Calculated properties

hafnium titanium niobium nitride Hf2Ti2NbN5 (R3m, no. 160), Sb_Nb defect, sublattice concentration 1/4; r2SCAN; substitution energy: 6.3 eV
Al4P3As (R3m, no. 160), S_As defect, sublattice concentration 1/4; PET-OMAD-S (machine-learned potential); substitution energy: -1.0 eV
Ga4TeSeS2 (P3m1, no. 156), Sn_Ga defect (site 4 of 4), sublattice concentration 1/16; vdW-DF-cx (remark: doubtful: it includes the strain energy of another functional's geometry); substitution energy: 1.3 eV
hafnium palladium silicide HfPdSi (Pnma, no. 62), Sb_Si defect, sublattice concentration 1/8; PBE; substitution energy: 1.3 eV
tetragonal WSi2 (I4/mmm), Sn substituting for Si, 1 in 18; rSCAN (remark: doubtful: it includes the strain energy of another functional's geometry); substitution energy: 2.3 eV
Mg4SeTe3 (P-4m2, no. 115), Cl_Se defect, sublattice concentration 1/4; r2SCAN; substitution energy: 1.5 eV
2H-MoSSe, P_S defect, doped at 1 in 8, biaxially strained by +1.5% in the (0001) plane; optB88-vdW (remark: doubtful: it includes the strain energy of another functional's geometry); substitution energy: 1.8 eV
W2SSe3 (P3m1, no. 156), N_Se defect (site 2 of 3), sublattice concentration 1/12; MACE-MPA-0 (machine-learned potential) (remark: doubtful: it includes the strain energy of another functional's geometry); substitution energy: 1.7 eV
cooperite (PtS), Cl_S defect, doped at 1 in 16, biaxially strained by -0.75% in the (001) plane; PBEsol; substitution energy: 1.7 eV
BiSbSTe2 (R3m, no. 160), Cd_Sb defect, sublattice concentration 1/7; r2SCAN+D3(BJ); substitution energy: -0.1 eV
barium lithium osmium oxide Ba2LiOsO6 (Fm-3m, no. 225), Sb_Os defect, sublattice concentration 1/4; revPBE (remark: doubtful: it includes the strain energy of another functional's geometry); substitution energy: 0.8 eV
Ga3PAs2 (Cm, no. 8), Ge_As defect (site 1 of 4), sublattice concentration 1/8; SevenNet-l3i5 (machine-learned potential); substitution energy: 0.8 eV
alpha-LiFeO2-type LiInO2, Zn_Li defect, sublattice concentration 1/8; WC (remark: doubtful: it includes the strain energy of another functional's geometry); substitution energy: 2.5 eV
WMoS3Se (R3m, no. 160), Sb_Se defect, 1 in every 4, with -1.5% equibiaxial strain parallel to (0001) in the ordered crystal's frame; rev-vdW-DF2; substitution energy: 2.2 eV
Sc-Cd compound ScCd3 (P63/mmc, no. 194), Mn_Sc defect, sublattice concentration 1/6; MACE-MPA-0 (machine-learned potential); substitution energy: 1.6 eV
InAlO3 (P63/mmc), F substituting for O (4-fold site), 1 in 18; SevenNet-l3i5 (machine-learned potential); substitution energy: 0.3 eV